Relaxed structures from a DFT study of SnS2 (P-3m1); 1T polytype, in shear on (0001) along [1-100]

They can include metastable forms, forms that only their symmetry keeps from distorting, and reference structures, such as a clean host or a free molecule. Many lattices were held, and may come from another functional.

The crystal (SnS2), relaxed in r2SCAN+rVV10 with its shear strain held at 1.4% and its other strains free:
{"group": "C2/m", "cell": {"a": 6.342, "b": 3.663, "c": 5.961, "beta": 90.8}, "sites": [["S", "4i", 0.1694, 0.5, 0.2457], ["Sn", "2a", 0, 0, 0]]}

The crystal (SnS2), relaxed in r2SCAN+rVV10 with its shear strain held at 3.5% and its other strains free:
{"group": "C2/m", "cell": {"a": 6.341, "b": 3.664, "c": 5.975, "beta": 92.0}, "sites": [["S", "4i", 0.1737, 0.5, 0.2453], ["Sn", "2a", 0, 0, 0]]}

The crystal (SnS2), relaxed in r2SCAN+rVV10 with its shear strain held at 7% and its other strains free:
{"group": "C2/m", "cell": {"a": 6.336, "b": 3.666, "c": 6.022, "beta": 93.97}, "sites": [["S", "4i", 0.1811, 0.5, 0.2438], ["Sn", "2a", 0, 0, 0]]}

The crystal (SnS2), relaxed in r2SCAN+rVV10 with its shear strain held at 10.5% and its other strains free:
{"group": "C2/m", "cell": {"a": 6.332, "b": 3.666, "c": 6.08, "beta": 95.91}, "sites": [["S", "4i", 0.1888, 0.5, 0.2423], ["Sn", "2a", 0, 0, 0]]}

The crystal (SnS2), relaxed in r2SCAN+rVV10 with its shear strain held at 14% and its other strains free:
{"group": "C2/m", "cell": {"a": 6.329, "b": 3.667, "c": 6.138, "beta": 97.81}, "sites": [["S", "4i", 0.1968, 0.5, 0.241], ["Sn", "2a", 0, 0, 0]]}

The crystal (SnS2), relaxed in r2SCAN+rVV10 with its shear strain held at 5.25% and its other strains free:
{"group": "C2/m", "cell": {"a": 6.339, "b": 3.665, "c": 5.996, "beta": 92.99}, "sites": [["S", "4i", 0.1773, 0.5, 0.2446], ["Sn", "2a", 0, 0, 0]]}

The crystal (SnS2), relaxed in r2SCAN+rVV10 with its shear strain held at 6.12% and its other strains free:
{"group": "C2/m", "cell": {"a": 6.337, "b": 3.665, "c": 6.009, "beta": 93.48}, "sites": [["S", "4i", 0.1792, 0.5, 0.2442], ["Sn", "2a", 0, 0, 0]]}

The crystal (SnS2), relaxed in r2SCAN+rVV10 with its shear strain held at 9.25% and its other strains free:
{"group": "C2/m", "cell": {"a": 6.332, "b": 3.666, "c": 6.063, "beta": 95.22}, "sites": [["S", "4i", 0.1861, 0.5, 0.2426], ["Sn", "2a", 0, 0, 0]]}

The crystal (SnS2), relaxed in r2SCAN+rVV10 with its shear strain held at 8.62% and its other strains free:
{"group": "C2/m", "cell": {"a": 6.334, "b": 3.666, "c": 6.05, "beta": 94.87}, "sites": [["S", "4i", 0.1847, 0.5, 0.243], ["Sn", "2a", 0, 0, 0]]}

The crystal (SnS2), relaxed in r2SCAN+rVV10 with its shear strain held at 8% and its other strains free:
{"group": "C2/m", "cell": {"a": 6.335, "b": 3.666, "c": 6.039, "beta": 94.53}, "sites": [["S", "4i", 0.1833, 0.5, 0.2433], ["Sn", "2a", 0, 0, 0]]}

The crystal (SnS2), relaxed in rev-vdW-DF2 with its shear strain held at 1.4% and its other strains free:
{"group": "C2/m", "cell": {"a": 6.385, "b": 3.688, "c": 5.885, "beta": 90.8}, "sites": [["S", "4i", 0.1693, 0.5, 0.252], ["Sn", "2a", 0, 0, 0]]}

The crystal (SnS2), relaxed in rev-vdW-DF2 with its shear strain held at 3.5% and its other strains free:
{"group": "C2/m", "cell": {"a": 6.383, "b": 3.689, "c": 5.9, "beta": 92.0}, "sites": [["S", "4i", 0.1735, 0.5, 0.2515], ["Sn", "2a", 0, 0, 0]]}

The crystal (SnS2), relaxed in rev-vdW-DF2 with its shear strain held at 7% and its other strains free:
{"group": "C2/m", "cell": {"a": 6.377, "b": 3.691, "c": 5.95, "beta": 93.97}, "sites": [["S", "4i", 0.1806, 0.5, 0.2499], ["Sn", "2a", 0, 0, 0]]}

The crystal (SnS2), relaxed in rev-vdW-DF2 with its shear strain held at 10.5% and its other strains free:
{"group": "C2/m", "cell": {"a": 6.372, "b": 3.691, "c": 6.014, "beta": 95.89}, "sites": [["S", "4i", 0.1882, 0.5, 0.248], ["Sn", "2a", 0, 0, 0]]}

The crystal (SnS2), relaxed in rev-vdW-DF2 with its shear strain held at 14% and its other strains free:
{"group": "C2/m", "cell": {"a": 6.367, "b": 3.691, "c": 6.083, "beta": 97.78}, "sites": [["S", "4i", 0.1962, 0.5, 0.2462], ["Sn", "2a", 0, 0, 0]]}

The crystal (SnS2), relaxed in rev-vdW-DF2 with its shear strain held at 8.75% and its other strains free:
{"group": "C2/m", "cell": {"a": 6.373, "b": 3.69, "c": 5.98, "beta": 94.94}, "sites": [["S", "4i", 0.1844, 0.5, 0.249], ["Sn", "2a", 0, 0, 0]]}

The crystal (SnS2), relaxed in optB88-vdW with its shear strain held at 1.4% and its other strains free:
{"group": "C2/m", "cell": {"a": 6.424, "b": 3.711, "c": 5.911, "beta": 90.8}, "sites": [["S", "4i", 0.1693, 0.5, 0.2512], ["Sn", "2a", 0, 0, 0]]}

The crystal (SnS2), relaxed in optB88-vdW with its shear strain held at 3.5% and its other strains free:
{"group": "C2/m", "cell": {"a": 6.423, "b": 3.712, "c": 5.918, "beta": 92.0}, "sites": [["S", "4i", 0.1734, 0.5, 0.251], ["Sn", "2a", 0, 0, 0]]}

The crystal (SnS2), relaxed in optB88-vdW with its shear strain held at 7% and its other strains free:
{"group": "C2/m", "cell": {"a": 6.416, "b": 3.713, "c": 5.969, "beta": 93.97}, "sites": [["S", "4i", 0.1806, 0.5, 0.2494], ["Sn", "2a", 0, 0, 0]]}

The crystal (SnS2), relaxed in optB88-vdW with its shear strain held at 10.5% and its other strains free:
{"group": "C2/m", "cell": {"a": 6.41, "b": 3.713, "c": 6.035, "beta": 95.9}, "sites": [["S", "4i", 0.1882, 0.5, 0.2474], ["Sn", "2a", 0, 0, 0]]}

The crystal (SnS2), relaxed in optB88-vdW with its shear strain held at 14% and its other strains free:
{"group": "C2/m", "cell": {"a": 6.406, "b": 3.713, "c": 6.097, "beta": 97.8}, "sites": [["S", "4i", 0.1961, 0.5, 0.246], ["Sn", "2a", 0, 0, 0]]}

The crystal (SnS2), relaxed in optB88-vdW with its shear strain held at 9.63% and its other strains free:
{"group": "C2/m", "cell": {"a": 6.411, "b": 3.713, "c": 6.019, "beta": 95.42}, "sites": [["S", "4i", 0.1863, 0.5, 0.2479], ["Sn", "2a", 0, 0, 0]]}

The crystal (SnS2), relaxed in optB88-vdW with its shear strain held at 8.75% and its other strains free:
{"group": "C2/m", "cell": {"a": 6.413, "b": 3.713, "c": 6.002, "beta": 94.94}, "sites": [["S", "4i", 0.1843, 0.5, 0.2483], ["Sn", "2a", 0, 0, 0]]}
